Simulation summary

Task: estimate the transition-state theory on r2SCAN+rVV10 result for the reaction O-B(OMe)2* + H2O → O-B(OH)(OMe)* + MeOH (co-reactant's ligand exchange; following O-H* + B(OMe)3 → O-B(OMe)2* + MeOH; the grafted B is bonded to one O of the surface) on SiO₂(101) (α-cristobalite, 4.9 single silanols/nm²) (simulation box cross-sectional area: 1.63 nm2) (remark: this method missed its lab check on barriers; a higher saddle may lie on the way; the products lie above the transition state).
Answer: log10 of the reaction rate per free site (s⁻¹) from the gas phase at 1 Torr and 100 °C 1.3, log10 of the reaction rate per free site (s⁻¹) from the gas phase at 1 Torr and 200 °C 1.1, log10 of the reaction rate per free site (s⁻¹) from the gas phase at 1 Torr and 300 °C 1.0, log10 of the reaction rate per free site (s⁻¹) from the gas phase at 1 Torr and 400 °C 1.0, log10(k/s⁻¹) from the adsorbed state at 100 °C 2.8 and log10(k/s⁻¹) from the adsorbed state at 200 °C 4.6

Q: What does transition-state theory on rev-vdW-DF2//r2SCAN+rVV10 give for the reaction NH3(g) → NH2* + H* (dissociative adsorption) at neighbouring atoms of two dimers in one row (bare Si and bare Si) on clean Si(001)-(2×1) (slab model with a 2.36 nm² lateral cell) (remark: r2SCAN+rVV10 missed its lab check on barriers; a state with two lone dangling bonds may have a lower, spin-polarized form)?
A: The log10 of the reaction rate per free site in s⁻¹ from the gas at 1 Torr and 1000 °C is 4.7, the log10(k/s⁻¹) from the adsorbed state at 400 °C is 7.5, the log10(k/s⁻¹) from the adsorbed state at 600 °C is 8.7, the log10(k/s⁻¹) from the adsorbed state at 800 °C is 9.4 and the log10(k/s⁻¹) from the adsorbed state at 1000 °C is 9.9.

Q: What does transition-state theory on ωB97M-V//r2SCAN+rVV10 give for the reaction Ga(CH3)3(g) + H* → Ga(CH3)2* + CH4(g) (exchange with a surface group; the two bonds swap partners) at a surface Ge atom on H-covered Ge(001)-2×1 (2.56 nm² cell) (remark: not checked against measurements)?
A: The log10 of the reaction rate per free site in s⁻¹ from the gas at 1 Torr and 300 °C is -5.9, the log10 of the reaction rate per free site in s⁻¹ from the gas at 1 Torr and 400 °C is -4.9, the log10 of the reaction rate per free site in s⁻¹ from the gas at 1 Torr and 500 °C is -4.1, the log10(k/s⁻¹) from the adsorbed state at 300 °C is 1.5, the log10(k/s⁻¹) from the adsorbed state at 400 °C is 3.0 and the log10(k/s⁻¹) from the adsorbed state at 500 °C is 4.2.

Task: estimate the transition-state theory on RPBE//r2SCAN+rVV10 result for the reaction GeH4(g) + H* → GeH3* + H2(g) (exchange with a surface group; the molecule's H atom bonds to the surface group's H atom, and the rest of the molecule stays on the surface) at a surface Ga atom on H-covered GaN(0001) (H on three top atoms in four, 1.05 nm² cell) (remark: not checked against measurements).
Answer: log10 of the reaction rate per free site in s⁻¹ from the gas at 1 Torr and 700 °C -2.3, log10 of the reaction rate per free site in s⁻¹ from the gas at 1 Torr and 900 °C -1.3 and log10 of the reaction rate per free site in s⁻¹ from the gas at 1 Torr and 1100 °C -0.6

Q: What does transition-state theory on RPBE//r2SCAN+rVV10 give for the reaction SiH4(g) → SiH3* + H* (dissociative adsorption) at the two atoms of one dimer (bare Si and bare Si) on otherwise H-covered 3C-SiC(001)-2×1 (slab model with a 1.52 nm² lateral cell) (remark: r2SCAN+rVV10 missed its lab check on barriers)?
A: The log10 of the reaction rate per free site in s⁻¹ from the gas at 1 Torr and 1100 °C is 1.7, the log10 of the reaction rate per free site in s⁻¹ from the gas at 1 Torr and 1350 °C is 2.0 and the log10 of the reaction rate per free site in s⁻¹ from the gas at 1 Torr and 1600 °C is 2.3.

Q: What does transition-state theory on rev-vdW-DF2//r2SCAN+rVV10 give for the etch step (*N)2(*NH)SiH + H2O(g) → (*N)(*NH)SiH(OH) + *NH (H2O breaking the Si-N back bond (to *N)) on β-Si₃N₄(0001) with 6.0 × 10¹⁴ Si-H and 6.0 × 10¹⁴ NH cm⁻² (simulation box with 1.50 nm² in-plane area) (remark: r2SCAN+rVV10 missed its lab check on barriers)?
A: The log10 of the reaction rate per free site in s⁻¹ from the gas phase at 1 Torr and 25 °C is -14.9, the log10 of the reaction rate per free site in s⁻¹ from the gas phase at 1 Torr and 250 °C is -7.8, the log10 of the reaction rate per free site in s⁻¹ from the gas phase at 1 Torr and 600 °C is -3.8, the log10(k/s⁻¹) for barrier crossing from the adsorbed state at 25 °C is -10.0, the log10(k/s⁻¹) for barrier crossing from the adsorbed state at 250 °C is -0.7 and the log10(k/s⁻¹) for barrier crossing from the adsorbed state at 600 °C is 4.2.

Task: estimate the transition-state theory on HSE06-D3(BJ)//r2SCAN+rVV10 result for the etch step HF(g) → F (on 1 In) + H (on 1 As) (HF splitting its H-F bond, starting over In and As) on bare (110)-oriented InAs substrate (simulation box with 1.57 nm² in-plane area) (remark: not checked against measurements).
Answer: log10 of the reaction rate per free site in s⁻¹ from the gas phase at 1 Torr and 25 °C 3.5, log10 of the reaction rate per free site in s⁻¹ from the gas phase at 1 Torr and 250 °C 3.2, log10 of the reaction rate per free site in s⁻¹ from the gas phase at 1 Torr and 600 °C 3.2, log10(k/s⁻¹) for barrier crossing from the adsorbed state at 25 °C 4.9, log10(k/s⁻¹) for barrier crossing from the adsorbed state at 250 °C 8.1 and log10(k/s⁻¹) for barrier crossing from the adsorbed state at 600 °C 9.9

Q: What does transition-state theory on RPBE//r2SCAN+rVV10 give for the reaction H2(g) + CH3* → H* + CH4(g) (exchange with a surface group; the molecule's H atom bonds to the surface group's C atom, and the rest of the molecule stays on the surface) at a surface Ga atom at the trench's edge on β2 phase of the otherwise clean GaAs(001)-(2×4) surface (As-H at a neighbouring site, 2.55 nm² periodic surface cell) (remark: not checked against measurements)?
A: The log10 of the reaction rate per free site in s⁻¹ from the gas at 1 Torr and 400 °C is -9.3, the log10 of the reaction rate per free site in s⁻¹ from the gas at 1 Torr and 550 °C is -7.1 and the log10 of the reaction rate per free site in s⁻¹ from the gas at 1 Torr and 700 °C is -5.5.